{"formula": "a-InGaZnO4 cooled at a rate of 270 × 10¹² K/s", "case": "O atom (bonded to 1 Ga and 2 Zn; to 1 Ga and 3 Zn without the defect; 3.72 Å from the defect) at interstitial H (charge -1; as a hydroxyl; nearest metals Zn at 2.1 Å, Ga at 2.3 Å, Ga at 2.5 Å, In at 2.9 Å and In at 3.2 Å)", "xc": "r²SCAN", "remark": "such values missed their lab check; a learned potential made the glass; metals trap two of the electrons, and in HSE06 such forms are almost never as stable as charge +1; includes a lasting rearrangement of the glass", "C_Q (e²qQ/h) of ¹⁷O [MHz]": 4.62, "quadrupolar asymmetry parameter ηQ": 0.47}